Computed values

Au₂MgSiTe₄ (I4̄, no. 82) was studied in hybrid DFT (HSE06), where its computed band gap equals 0.92 eV.
Within hybrid DFT (HSE06), cubic PdCu<sub>2</sub>Al (F-43m) is found to have a computed band gap of 0.00 eV.
Within PBEsol+DMFT, triclinic Co<sub>3</sub>Pt<sub>6</sub>NiPd<sub>2</sub> (P-1) is found to have a computed band gap of 0.00 eV.
tetragonal BaTiRuAs<sub>2</sub> (I-4m2) was studied in hybrid DFT (HSE06), where its computed band gap equals 0.00 eV.